Task: estimate the DD-RSH-CAM with spin-orbit coupling result for Ba2AsCl in P63/mmc, hexagonal.
Answer: calculated bandgap 2.30 eV

Q: What does r²SCAN give for NaLiBr2 in Pmc21?
A: The calculated bandgap is 5.06 eV.

Task: estimate the GGA-PBEsol result for Mg4CuTl5 in P4/m, tetragonal.
Answer: calculated bandgap 0.00 eV

Task: estimate the HSE result for La2ZnO4 in I4/mmm, tetragonal.
Answer: calculated bandgap 1.98 eV

Q: What does DD-r2SCANH with spin-orbit coupling give for CsBrF in I4/mmm, tetragonal?
A: The calculated bandgap is 5.57 eV.

Q: What does HSE give for AcBiO2Se in I4mm?
A: The calculated bandgap is 1.89 eV.

Task: estimate the HSE result for ordered Ba0.5Sr0.5ThN2 in R-3m, rhombohedral.
Answer: calculated bandgap 1.22 eV

Q: What does G0W0 with spin-orbit coupling give for Tl2Se3Cl2 in P2, monoclinic?
A: The calculated bandgap is 2.62 eV.

Task: estimate the r2SCAN+rVV10 result for PbBiTe in P-3m1, trigonal.
Answer: calculated bandgap 0.00 eV

Task: estimate the HSE result for LiAgPdCl6 in P312, trigonal.
Answer: calculated bandgap 0.87 eV

Q: What does r²SCAN give for NiSi4P3 in Pmmn, orthorhombic (nonmagnetic calculation)?
A: The calculated bandgap is 0.00 eV.

Task: estimate the r²SCAN result for TlAgSb2Te4 in C2/m, monoclinic.
Answer: calculated bandgap 0.00 eV